monoclinic hafnia (space group P21/c), Pb_Hf center, charge +1, spin 1/2, about C1 symmetry, nucleus: O with 2 Hf at 2.05 to 2.16 Å and 1 Pb at 2.10 Å, 2.85 Å from the atom with the most spin
functional: HSE06
smallest-magnitude principal value of the ¹⁷O hyperfine tensor: 0.90 MHz
intermediate-magnitude principal value of the ¹⁷O hyperfine tensor: 1.36 MHz
¹⁷O HFC principal value Aii (greatest in magnitude): -11.8 MHz
core-polarization contribution to the ¹⁷O isotropic hyperfine coupling constant: 3.27 MHz

α-Al2O3 (space group R-3c), interstitial Rh, charge 0, spin 1/2, about C1 symmetry, nucleus: O with 4 Al at 1.89 to 2.01 Å and 1 Rh at 2.41 Å, 2.41 Å from the atom with the most spin
functional: HSE06
smallest-magnitude principal value of the ¹⁷O hyperfine tensor: -35.7 MHz
intermediate-magnitude principal value of the ¹⁷O hyperfine tensor: -35.8 MHz
¹⁷O HFC principal value Aii (greatest in magnitude): -58.2 MHz
core-polarization contribution to the ¹⁷O isotropic hyperfine coupling constant: 5.32 MHz